First-principles data

r2SCAN predicts that Cd$_{8}$Ni$_{4}$Li (space group #139) has an enthalpy of formation of 0.0 eV atom⁻¹. r2SCAN+rVV10 with HSE06 band edges gives rhombohedral SmSI (0001) deposited on tetragonal SrS$_{2}$ (100) (remark: 4f levels left out) a valence-band offset (SmSI minus SrS$_{2}$) of -2.01 eV and a conduction-band offset (SmSI minus SrS$_{2}$) of -1.21 eV. r2SCAN gives Bi on GaP (110) a γ$_{int}$ of 0.808 J/m². r2SCAN+rVV10 predicts that monoclinic CaGa$_{4}$O$_{7}$ (20-1) on a rhombohedral Al$_{4}$C$_{3}$ (0001) substrate has an interface separation energy of 1.49 J/m², a minimum atom–atom distance between film and substrate of 1.86 Å and an interface dipole (ID) of 0.0527 eV. r2SCAN+rVV10 gives α-W (100) on a pyrochlore Gd$_{2}$Ti$_{2}$O$_{7}$ (100) substrate (remark: this method failed a lab check: work of separation) an interface separation energy of 2.04 J/m². r2SCAN+rVV10 with HSE06 band edges predicts that rhombohedral RbSmO$_{2}$ (10-11) deposited on cubic Si (111), lattice match 2 (remark: 4f levels left out) has a valence-band offset (RbSmO$_{2}$ minus Si) of -3.31 eV and a conduction-band offset (RbSmO$_{2}$ minus Si) of 0.461 eV. r2SCAN+rVV10 predicts that Fm-3m SrO(100) on F-43m ScNiSb(110) has an interface separation energy of 0.945 J/m², a minimum atom–atom distance between film and substrate of 2.02 Å and an interface dipole (ID) of -2.63 eV. r2SCAN+rVV10 predicts that tetragonal InGaP$_{2}$ (112) [zincblende (110)] on a cubic InSb (110) substrate has an interface separation energy of 0.706 J/m², a minimum atom–atom distance between film and substrate of 2.56 Å and an interface dipole (ID) of 0.282 eV. r2SCAN+rVV10 gives cubic GaN (110) on a hexagonal PbI$_{2}$ (0001) [4H polytype] substrate an interface separation energy of 0.258 J/m², a minimum atom–atom distance between film and substrate of 3.22 Å and an interface dipole (ID) of 0.374 eV. r2SCAN+rVV10 gives monoclinic Hf$_{2}$Te (001) on a fcc Cu (110) substrate, lattice match 4 an interface separation energy of 2.05 J/m², a minimum atom–atom distance between film and substrate of 2.48 Å and a junction contact potential of -1.15 eV. r2SCAN+rVV10 with HSE06 band edges gives tetragonal CdSiAs$_{2}$ (110) deposited on hexagonal CdS (10-10) a valence-band offset (CdSiAs$_{2}$ minus CdS) of 1.16 eV and a conduction-band offset (CdSiAs$_{2}$ minus CdS) of 0.419 eV. r2SCAN+rVV10 with HSE06 band edges gives cubic AlP (110) deposited on tetragonal Ba$_{2}$ZnN$_{2}$ (001) a valence-band offset (AlP minus Ba$_{2}$ZnN$_{2}$) of -1.46 eV and a conduction-band offset (AlP minus Ba$_{2}$ZnN$_{2}$) of -0.383 eV. r2SCAN+rVV10 predicts that a bilayer with ScOBr on top of PdSe$_{2}$ has an interfacial binding energy (E$_{b}$) of 10.5 meV/Å^2, a vdW gap width of 3.34 Å and an interfacial dipole shift of -0.0836 eV. r2SCAN+rVV10 gives Fm-3m Au(110) on R-3 CaSnO3(01-12) a minimum atom–atom distance between film and substrate of 2.18 Å and an interface dipole (ID) of 1.00 eV. r2SCAN+rVV10 predicts that tetragonal WSi$_{2}$ (001) on a monoclinic NbAs$_{2}$ (20-1) substrate has an interface separation energy of 2.34 J/m², a minimum atom–atom distance between film and substrate of 2.36 Å and a junction contact potential of -0.440 eV. HSE06 with spin–orbit coupling gives an AlSb/ZnTe heterostructure, pseudomorphic on AlSb(110) (remark: this method failed a lab check: barrier for electrons) a conduction-band offset (ZnTe minus AlSb) of -0.0759 eV.